Calculated properties

compound & symmetry & case & measured & theory & remark & result \\
\hline
hexagonal RbTe & P-62m & - & - & r²SCAN & - & ΔE$_f$ -1.02 eV per atom \\
tetragonal CaSc$_2$GaC & P4/mmm & - & - & r²SCAN & - & solar absorption efficiency of a flat surface 52 %; localized surface plasmon resonance quality factor −ε$_1$/ε$_2$ at 633 nm 0.00; reflectivity at 633 nm 42 % \\
rhombohedral Li$_4$AgCl$_5$ & R-3m & - & - & r2SCAN+rVV10 & - & calculated smallest direct gap 4.02 eV \\
orthorhombic K$_2$Te (dipotassium telluride) & Pnma & - & - & a learned potential, quasi-harmonic to first order, on a structure that the potential relaxed and DFT didn't & - & mean linear thermal expansivity at 300 K calculated with a machine-learned force field (MLFF) 33.9 ×10⁻⁶ K⁻¹; thermodynamic Grüneisen parameter at 300 K computed with a machine-learned interatomic potential 1.48; (∂P/∂T)_V at 300 K from a machine-learned interatomic potential 1.52 MPa/K; MLIP-predicted coefficient of thermal expansion α$_a$ at 300 K 34.7 ×10⁻⁶ K⁻¹; α$_b$ (300 K, MLIP) 50.8 ×10⁻⁶ K⁻¹; coefficient of linear thermal expansion parallel to c at 300 K (machine learning force field) 16.1 ×10⁻⁶ K⁻¹ \\
rhombohedral Na$_3$ZrSbO$_6$ & R-3c & - & - & r²SCAN & - & ΔE$_f$ -2.15 eV per atom \\
rock-salt niobium(IV) carbide & - & - & formation enthalpy -33.2 kcal/mol (298 K) & r²SCAN & - & ΔE$_f$ -0.64 eV per atom \\
tetragonal ordered LiI$_{0.4}$Br$_{0.6}$ & I4/mmm & - & - & r2SCAN, of the electrons alone & - & birefringence 0.021; refraction index 1.860 \\
tetragonal LaNiPb & I4$_1$md & - & - & PBEsol with the coupling to phonons & - & Sommerfeld coefficient 9.13 mJ/(mol K²) \\
rhombohedral BaSrPd & R3 & nonmagnetic calculation & - & r2SCAN+rVV10 & - & ρ$_{calc}$ 4.88 g cm⁻³; cohesive energy 3.27 eV per atom; density of states at the Fermi level 0.397 per eV per atom \\
beta-CsSiH$_3$ & - & - & - & r2SCAN+rVV10 & - & ρ$_{calc}$ 2.67 g cm⁻³; energy relative to competing phases 59 meV atom⁻¹; cohesive energy 2.74 eV per atom \\
Zr$_2$InC MAX phase & P6$_3$/mmc & - & density 7.1 g/cm³ & r²SCAN & - & ρ$_{calc}$ 6.98 g cm⁻³; cohesive energy 6.18 eV per atom; density of states at the Fermi level 0.26 per eV per atom \\
CaAl2O4 & P21/m & - & - & a calculation of effective masses (r2SCAN on HSE06's structure, without spin-orbit coupling) & or more & maximum eigenvalue of the hole effective-mass tensor 50 m0 \\
hexagonal NaCa$_3$N & P6$_3$/mmc & pair: Ca Na & - & PET-MAD scaled to r2SCAN+rVV10, in a cluster expansion on structures that the potential relaxed and DFT didn't & - & proportion of anti-site defects at 1000 K (MLIP-based CE, DFT-scaled) 0.5 %; ordering energy from an MLIP-based cluster expansion, scaled to DFT 193 meV atom⁻¹ \\
rhombohedral RbBrF$_2$ & R-3m & - & - & r2SCAN+rVV10 & - & bulk modulus B$_0$ 26 GPa \\
tetragonal AcSeI & P4/nmm & - & - & HSE06 & - & calculated bandgap 3.08 eV \\
triclinic Rh$_5$CdZnIn$_{37}$ & P1 & - & - & r²SCAN & - & solar absorption efficiency of a flat surface 25 %; localized surface plasmon resonance quality factor −ε$_1$/ε$_2$ at 633 nm 0.75; reflectivity at 633 nm 74 %; visible light transmittance of a film 10 nm thick 15 %; ΔR between polarizations at 633 nm 4 points; principal plasma energy ratio ħω_p,mid/ħω_p,max 0.96 \\